First-principles data

When AlC₃Ti₅V (R3m) (ε_[0001] = +0.5%, uniaxial) is calculated with PBEsol, the cell volume per atom is 12.7 Å3/atom.